## orthorhombic IrTeBr in No. 59
r2SCAN-L results
remark: doubtful: it includes the strain energy of another functional's geometry
formation energy per atom: -0.37 eV per atom

## tetragonal copper zinc gallium telluride (Cu2ZnGaTe4) in No. 82
SevenNet-l3i5 (machine-learned potential) results
wavenumber of the lowest-lying optical phonon at the Brillouin zone centre (negative if imaginary): 47.87 cm⁻¹

## Ta4Ru2NiPdSn4 in I-4
HSE06 results
formation energy per atom: -0.38 eV per atom

## ZnAsP in C2, on the lattice of HgAsP
HSE06 results
calculated VBM–CBM gap: 0.00 eV

## BiO2 in C2/c
BEEF-vdW results
Debye temperature from elastic constants: 246.5 K

## Ba3Mg4Zn2Sb6 in P31m, -2.4% uniaxial strain along [11-20]
PBEsol results
mean atomic volume: 30.1 Å³/atom

## orthorhombic iron cobalt nickel boride (Fe2CoNiB4) in No. 38
PBEsol results
mean atomic volume: 7.7 Å³/atom

## Cs2NaNF6 in Fm-3m
LDA results
remark: doubtful
directionally averaged hole effective mass (harmonic mean): 6.317 mₑ

## rhombohedral lithium iridium fluoride (LiIrF6) in No. 166
r2SCAN results
mass density: 5.103 g/cm³
nearest-neighbor distance averaged over all atoms: 1.983 angstrom
lattice parameter a: 7.098 angstrom
c-axis length: 7.006 angstrom
mean bond length between the Li site and its 12 nearest neighbours: 2.699 angstrom

## triclinic C15H15N3O2 in No. 2, 1 GPa
PBEsol+D3(BJ) results
me*: 3.08 mₑ

## Ga2Al4As5P in P3m1
SevenNet-l3i5 (machine-learned potential) results
second-order elastic constant C44: 26.34 GPa
ν_VRH: 0.294
empirically estimated Vickers hardness: 4.734 GPa
longitudinal acoustic velocity (polycrystalline average): 5.239 km/s
polycrystalline transverse sound velocity: 2.830 km/s
Debye temperature from elastic constants: 330.3 K

## rhombohedral CaBi2GeO6 in No. 146, cell parameters taken from CaBi2NbO6
PBEsol results
median optical transition energy: 5.489 eV